With vdW-DF2, we obtain for MoRu2Ni (Imm2) a DOS within ~0.2 eV of EF of 1.177 states/eV per atom and a mean magnitude of the group velocity on the Fermi surface of 3.335 10⁵ m/s.
Calculations on ordered Ba0.5Sr0.5 (P-3m1) with r²SCAN+SOC yield a DOS within ~0.2 eV of EF of 1.511 states/eV per atom and a mean magnitude of the group velocity on the Fermi surface of 2.146 10⁵ m/s.
Calculations on the (110) surface of Y2SbTe (P4/mmm) (9.2 Å film) with DFT (LDA) (remark: doubtful) yield a DOS within ~0.2 eV of EF of 0.385 states/eV per atom.
Calculations on Ni2PdFeMn2 (P4mm) with DFT-r2SCAN yield a DOS within ~0.2 eV of EF of 0.460 states/eV per atom, a spin polarization around the Fermi energy of -41.60 % and a maximum spin magnetic moment on a single atom of 3.970 Bohr magnetons.
With DFT-PBEsol, we obtain for Pd2LaBaP2(11-20) surface (P-3m1) (film thickness 6.3 Å) a DOS within ~0.2 eV of EF of 0.753 states/eV per atom.
Calculations on AlZnIr2 (Fm-3m) with optB88-vdW yield a DOS within ~0.2 eV of EF of 0.253 states/eV per atom and a mean magnitude of the group velocity on the Fermi surface of 9.586 10⁵ m/s.
Calculations on the (001) surface of Ag2Al (C2/c) (9.2 Å film) with DFT-PBEsol yield a DOS within ~0.2 eV of EF of 0.357 states/eV per atom.
With DFT-PBEsol, we obtain for the (001) surface of ScTi3 (Cmcm) (7.0 Å film) a DOS within ~0.2 eV of EF of 1.886 states/eV per atom.